Calculated properties

thallium niobate (space group P4mm) | PBEsol (remark: doubtful: it relaxed to a cell whose proportions differ from the given one's by over 8%; without LO-TO splitting) | top optical phonon: 829 cm-1
Ta5Cr (space group C2/m), +2% uniaxial strain along [001], other dimensions held | PBEsol | lowest optical phonon at the zone centre (negative if imaginary): 98.33 cm⁻¹
Zr₃Te (space group P4/mmm) | PBEsol | density of states within about 0.2 eV of the Fermi level: 1.362 states/eV per atom | Drude plasma energy (mean over directions): 5.838 eV | Drude plasma energy (in the basal plane): 6.187 eV | Drude plasma energy (along c): 5.071 eV | resistivity times mean free path, ρλ (mean over directions): 7.731 10⁻¹⁶ Ω m² | resistivity times mean free path, ρλ (in the basal plane): 7.339 10⁻¹⁶ Ω m²
Na₂Ga₂TeSe₃ (space group C2) | r²SCAN (remark: without LO-TO splitting) | top optical phonon: 249 cm-1
Nb₂TiSnS₈ (space group P1̄) | r2SCAN+D3(BJ) | lattice constant a: 6.732 Å | lattice constant b: 6.762 Å | lattice constant c: 7.027 Å | density: 4.064 g/cm³ | mean distance to the nearest neighbour: 2.465 Å | mean distance from Nb to its 6 nearest neighbours: 2.476 Å
Ni₂CuMg₃ (space group P3̄m1) | PBEsol | lowest optical phonon at the zone centre (negative if imaginary): 109.2 cm⁻¹
Na3WO3F3 (space group R3), +1.2% uniaxial strain along [0001] | r²SCAN | lowest optical phonon at the zone centre (negative if imaginary): 129.9 cm⁻¹ | mean electronic relative permittivity: 2.383 | long-wavelength refractive index (mean over directions): 1.544 | birefringence (extraordinary less ordinary index): -0.081
strontium aluminum niobate (space group Fm3̄m) | MACE-MPA-0 (machine-learned potential) | energy of formation: -3.11 eV/atom
Pt₂IBr₃ (space group P1) | r²SCAN | longest distance from I to its first shell of neighbours: 2.618 Å
K₆O₂S (space group P3̄1m) | PBEsol | volume: 30.0 Å³/atom
NiAl4 (space group R-3m) | HSE06 | density of states within about 0.2 eV of the Fermi level: 0.306 states/eV per atom
HfW4VN6 (space group P3m1) | PET-OMat-S (machine-learned potential) (remark: not the ground state) | energy of formation: -0.37 eV/atom
MgSc2GeO6 (space group R-3), on the lattice of MgY2GeO6 | HSE06 | calculated smallest direct gap: 6.188 eV
LuLaC2 (space group R-3m), on the lattice of LuLaO2 | r²SCAN | resistivity times mean free path, ρλ (along c): 6.540 10⁻¹⁶ Ω m²
B2 RhAl (space group Pm-3m), +2% uniaxial strain along [110], other dimensions held | HSE06 | lowest optical phonon at the zone centre (negative if imaginary): 256.5 cm⁻¹
Hf₃CN₂ (space group I4/mmm) | PET-OMAD-S (machine-learned potential) | bulk modulus: 252 GPa
MgCd2HgSe4 (space group Pmm2) | GLLB-SC | mean electron mass: 0.11 m_e
WV₂SiC₄ (space group P3m1) | PBEsol | lowest optical phonon at the zone centre (negative if imaginary): 81.71 cm⁻¹
BAl3Sb4 (space group R3m) | PBEsol | density of states within about 0.2 eV of the Fermi level: 0.035 states/eV per atom
SrFeIrSe₆ (space group P312) | PBEsol | lowest optical phonon at the zone centre (negative if imaginary): -45.54 cm⁻¹
IrRh₇ (space group Fm3̄m) | PBEsol | phonon-limited resistivity at 300 K: 5.2 μΩ cm
SnSeS₄ (space group P2/m), under an applied pressure of 8 GPa | optB88-vdW (remark: without LO-TO splitting) | top optical phonon: 341 cm-1
La₂SeSO₆Cl₂ (space group Pm) | r²SCAN | highest zone-centre vibration of the computed cell: 1002 cm⁻¹ | energy of mixing from LaSeO3Cl and LaSO3Cl in the P21/m structure: 0.758 meV/atom
digallium pentatelluride (space group I4/m), under uniaxial strain of +1.2% in the [001] direction | PBEsol (remark: doubtful) | mean electronic relative permittivity: 17.08 | long-wavelength refractive index (mean over directions): 4.133